Calculated properties

Compound & Symmetry & Theory & Modulus of rigidity (G) [GPa] & E [GPa] & experimental value \\
\hline
MgCr4Se8 & F-43m & r2SCAN meta-GGA & 20 & 52 & - \\
IrSb & P6$_{3}$/mmc & r2SCAN meta-GGA & 67 & 178 & - \\
CdFeO$_{4}$ & P2/c & r2SCAN meta-GGA & 34 & 94 & - \\
AlN$_{2}$Ti & R$\bar{3}$m & r2SCAN meta-GGA & 209 & 502 & Ti0.5Al0.5N (alloy): Young's modulus 450 GPa (film, approximate, sputtered coating, residual stress -1.5 GPa) \\